DFT results

Compound & Case & Method & dTS(Al-N), breaking bond [angstrom] & Modulus of the imaginary harmonic frequency of the transition structure on a rigid slab [cm^-1] & Bader charge on the adsorbate in the transition state (net) [e] & ZPE(TS) − ZPE(reactant state) [eV] \\
\hline
step Al(N,N'-dimethylacetamidinate)(C2H5)2* → Al(C2H5)2* + N,N'-dimethylacetamidinate* on Al-terminated NiAl(100) & Me-amd: N,N'-dimethylacetamidinate & rev-vdW-DF2 & 3.30 & 92 & -2.96 & -0.05 \\
reaction Al(N(CH3)2)3I* → Al(N(CH3)2)2I* + N(CH3)2* on Al/Cu-terminated θ-CuAl2(101) & - & rev-vdW-DF2 & 2.67 & 88 & -1.21 & -0.02 \\